amorphous oxide of In and Zn in the atomic ratio 2:1, O atom (neighbours In at 2.13 Å (which has 5 O), In at 2.16 Å (6 O), In at 2.18 Å (6 O)), pristine, quenched model 3, 1 eV broadening, energies calibrated against the measured ZnO peak; LAK with a full core hole on r²SCAN geometries (remark: not checked against measurements; a learned potential made the glass); X-ray absorption cross-section σ at O K-edge peak 1 of 3 0.99 Mb; maximum cross-section σ_max of O K-edge absorption peak 2 of 3 0.82 Mb; O K-edge absorption cross section at the 3rd of 3 peaks 0.73 Mb
amorphous oxide of In and Zn in the atomic ratio 1:2, O atom (neighbours Zn at 1.92 Å (which has 4 O), Zn at 1.94 Å (4 O), In at 2.09 Å (5 O), Zn at 2.10 Å (5 O)), pristine, quenched model 4, 1 eV broadening, energies calibrated against the measured ZnO peak; r²SCAN with half a core hole (remark: not checked against measurements; a learned potential made the glass); X-ray absorption cross-section σ at O K-edge peak 1 of 3 1.05 Mb; maximum cross-section σ_max of O K-edge absorption peak 2 of 3 0.85 Mb; O K-edge absorption cross section at the 3rd of 3 peaks 0.46 Mb
non-crystalline In–Ga–Zn oxide with [In]:[Ga]:[Zn] = 1:4:1, O atom (of a hydroxyl; neighbours Ga at 1.94 Å (which has 5 O), Ga at 1.95 Å (5 O); H at 0.969 Å; 0.97 Å from the defect) at interstitial H (charge +1; as a hydroxyl; nearest metals Ga at 2.5 Å, Ga at 2.6 Å, Ga at 2.6 Å, Ga at 3.1 Å and Ga at 3.2 Å), spectral broadening 1 eV, measured ZnO peak used as the energy calibration standard; LAK with a full core hole on r²SCAN geometries (remark: not checked against measurements; a learned potential made the glass); X-ray absorption cross-section σ at O K-edge peak 1 of 3 1.36 Mb; maximum cross-section σ_max of O K-edge absorption peak 2 of 3 0.85 Mb; O K-edge absorption cross section at the 3rd of 3 peaks 0.62 Mb
amorphous Ga-Zn oxide (Ga:Zn = 1:1), O atom (neighbours Ga at 1.84 Å (which has 4 O), Zn at 1.90 Å (4 O), Zn at 1.96 Å (4 O)), defect-free, quenched sample 5, 1 eV broadening, energy scale calibrated to ZnO's measured peak; LAK with a full core hole on r²SCAN geometries (remark: not checked against measurements; a learned potential made the glass); X-ray absorption cross-section σ at O K-edge peak 1 of 3 1.08 Mb; maximum cross-section σ_max of O K-edge absorption peak 2 of 3 0.88 Mb; O K-edge absorption cross section at the 3rd of 3 peaks 0.44 Mb
amorphous Ga-Zn oxide (Ga:Zn = 1:2), O atom (neighbours Ga at 1.84 Å (which has 4 O), Ga at 1.84 Å (4 O), Zn at 1.96 Å (4 O)), defect-free, quenched sample 1, 1 eV broadening, energy scale calibrated to ZnO's measured peak; r²SCAN with a full core hole (remark: not checked against measurements; a learned potential made the glass); absorption cross-section at the only O K-edge peak 1.26 Mb
non-crystalline In–Ga–Zn oxide with [In]:[Ga]:[Zn] = 2:3:1, O atom (neighbours Ga at 1.86 Å (which has 4 O), In at 2.13 Å (5 O), In at 2.14 Å (6 O); 3.25 Å from the defect) at an O vacancy (charge +2; the missing O was bonded to 2 In and 1 Ga; nearest metals In at 2.1 Å, In at 2.4 Å, Ga at 2.8 Å, Ga at 3.1 Å and Zn at 3.3 Å), spectral broadening 1 eV, measured ZnO peak used as the energy calibration standard; LAK with a full core hole on r²SCAN geometries (remark: not checked against measurements; a learned potential made the glass; includes a lasting rearrangement of the glass); X-ray absorption cross-section σ at O K-edge peak 1 of 3 0.99 Mb; maximum cross-section σ_max of O K-edge absorption peak 2 of 3 0.79 Mb; O K-edge absorption cross section at the 3rd of 3 peaks 0.38 Mb
amorphous-phase Ga2O3, O atom (of a hydroxyl; neighbours Ga at 1.88 Å (which has 4 O), Ga at 1.96 Å (6 O); H at 0.978 Å; 0.98 Å from the defect) at interstitial H (charge +1; as a hydroxyl; nearest metals Ga at 2.4 Å, Ga at 2.5 Å, Ga at 2.5 Å, Ga at 2.6 Å and Ga at 3.0 Å), spectral broadening 1 eV, measured ZnO peak used as the energy calibration standard; r²SCAN with a full core hole (remark: not checked against measurements; a learned potential made the glass); X-ray absorption cross-section σ at O K-edge peak 1 of 2 1.43 Mb; maximum cross-section σ_max of O K-edge absorption peak 2 of 2 1.00 Mb
non-crystalline In–Ga–Zn oxide with [In]:[Ga]:[Zn] = 3:1:2, O atom (neighbours Zn at 2.04 Å (which has 5 O), In at 2.10 Å (5 O), In at 2.18 Å (5 O), In at 2.28 Å (5 O); 2.36 Å from the defect) at an O vacancy (charge +2; the missing O was bonded to 4 In; nearest metals In at 2.3 Å, In at 2.4 Å, In at 2.5 Å, In at 2.6 Å and Ga at 3.5 Å), spectral broadening 1 eV, measured ZnO peak used as the energy calibration standard; LAK with a full core hole on r²SCAN geometries (remark: not checked against measurements; a learned potential made the glass); X-ray absorption cross-section σ at O K-edge peak 1 of 5 1.09 Mb; maximum cross-section σ_max of O K-edge absorption peak 2 of 5 0.66 Mb; O K-edge absorption cross section at the 3rd of 5 peaks 0.72 Mb; O K-edge NEXAFS peak height (absolute cross section, 4th of 5 peaks) 0.46 Mb; O K-edge NEXAFS peak height (absolute cross section, 5th of 5 peaks) 0.47 Mb
amorphous InGaZnO4 (cooled at 3 K/ps), O atom (neighbours Ga at 1.81 Å (which has 4 O), Ga at 1.89 Å (4 O), In at 2.15 Å (6 O)), defect-free, quenched sample 5, 1 eV broadening, energy scale calibrated to ZnO's measured peak; r²SCAN with a full core hole (remark: not checked against measurements; a learned potential made the glass); X-ray absorption cross-section σ at O K-edge peak 1 of 2 1.08 Mb; maximum cross-section σ_max of O K-edge absorption peak 2 of 2 1.00 Mb
amorphous oxide of Ga and Zn in the atomic ratio 5:1, O atom (neighbours Ga at 1.82 Å (which has 4 O), Ga at 1.90 Å (4 O), Zn at 2.03 Å (4 O)), pristine, quenched model 4, 1 eV broadening, energies calibrated against the measured ZnO peak; r²SCAN with half a core hole (remark: not checked against measurements; a learned potential made the glass); X-ray absorption cross-section σ at O K-edge peak 1 of 3 1.12 Mb; maximum cross-section σ_max of O K-edge absorption peak 2 of 3 1.04 Mb; O K-edge absorption cross section at the 3rd of 3 peaks 0.48 Mb
amorphous oxide of In and Zn in the atomic ratio 1:5, O atom (neighbours Zn at 1.91 Å (which has 3 O), Zn at 1.98 Å (4 O), Zn at 2.05 Å (4 O), In at 2.27 Å (5 O); 1.65 Å from the defect) at an O vacancy (charge +2; the missing O was bonded to 4 Zn; nearest metals Zn at 1.9 Å, Zn at 2.2 Å, Zn at 2.5 Å, Zn at 2.5 Å and Zn at 3.3 Å), spectral broadening 1 eV, measured ZnO peak used as the energy calibration standard; LAK with a full core hole on r²SCAN geometries (remark: not checked against measurements; a learned potential made the glass); X-ray absorption cross-section σ at O K-edge peak 1 of 3 1.17 Mb; maximum cross-section σ_max of O K-edge absorption peak 2 of 3 0.66 Mb; O K-edge absorption cross section at the 3rd of 3 peaks 0.45 Mb
non-crystalline In–Ga–Zn oxide with [In]:[Ga]:[Zn] = 2:1:2, O atom (neighbours Zn at 1.90 Å (which has 4 O), In at 2.04 Å (6 O), In at 2.08 Å (5 O)), pristine, quenched model 5, 1 eV broadening, energies calibrated against the measured ZnO peak; r²SCAN with a full core hole (remark: not checked against measurements; a learned potential made the glass); X-ray absorption cross-section σ at O K-edge peak 1 of 3 0.95 Mb; maximum cross-section σ_max of O K-edge absorption peak 2 of 3 0.84 Mb; O K-edge absorption cross section at the 3rd of 3 peaks 0.63 Mb
amorphous oxide of Ga and Zn in the atomic ratio 2:1, O atom (neighbours Ga at 1.85 Å (which has 5 O), Zn at 1.93 Å (4 O), Zn at 2.02 Å (4 O)), pristine, quenched model 5, 1 eV broadening, energies calibrated against the measured ZnO peak; r²SCAN with a full core hole (remark: not checked against measurements; a learned potential made the glass); X-ray absorption cross-section σ at O K-edge peak 1 of 3 1.20 Mb; maximum cross-section σ_max of O K-edge absorption peak 2 of 3 0.53 Mb; O K-edge absorption cross section at the 3rd of 3 peaks 0.46 Mb
amorphous In-Ga oxide (In:Ga = 2:1), O atom (neighbours Ga at 1.90 Å (which has 5 O), Ga at 2.01 Å (5 O), In at 2.10 Å (6 O), In at 2.33 Å (6 O)), defect-free, quenched sample 8, 1 eV broadening, energy scale calibrated to ZnO's measured peak; r²SCAN with a full core hole (remark: not checked against measurements; a learned potential made the glass); X-ray absorption cross-section σ at O K-edge peak 1 of 2 1.31 Mb; maximum cross-section σ_max of O K-edge absorption peak 2 of 2 0.83 Mb
amorphous oxide of In and Ga in the atomic ratio 1:5, O atom (neighbours Ga at 1.89 Å (which has 5 O), Ga at 1.95 Å (6 O), Ga at 2.02 Å (5 O)), pristine, quenched model 8, 1 eV broadening, energies calibrated against the measured ZnO peak; LAK with a full core hole on r²SCAN geometries (remark: not checked against measurements; a learned potential made the glass); X-ray absorption cross-section σ at O K-edge peak 1 of 4 1.04 Mb; maximum cross-section σ_max of O K-edge absorption peak 2 of 4 0.75 Mb; O K-edge absorption cross section at the 3rd of 4 peaks 0.64 Mb; O K-edge NEXAFS peak height (absolute cross section, 4th of 4 peaks) 0.48 Mb
amorphous oxide of In and Ga in the atomic ratio 1:1, O atom (neighbours In at 2.04 Å (which has 5 O), In at 2.05 Å (6 O), In at 2.16 Å (5 O)), pristine, quenched model 6, 1 eV broadening, energies calibrated against the measured ZnO peak; LAK with a full core hole on r²SCAN geometries (remark: not checked against measurements; a learned potential made the glass); X-ray absorption cross-section σ at O K-edge peak 1 of 5 1.11 Mb; maximum cross-section σ_max of O K-edge absorption peak 2 of 5 0.69 Mb; O K-edge absorption cross section at the 3rd of 5 peaks 0.50 Mb; O K-edge NEXAFS peak height (absolute cross section, 4th of 5 peaks) 0.57 Mb; O K-edge NEXAFS peak height (absolute cross section, 5th of 5 peaks) 0.49 Mb